Na2Ta2Se3S (#156), (0001)-plane biaxial strain: +1% | HSE06 hybrid DFT | calculated minimum direct band gap 1.386 eV | direction-averaged hole mass mh (harmonic mean) 0.598 m0 | strain energy Es 2.064 meV/atom | mean in-plane stress (negative in compression) 1.824 GPa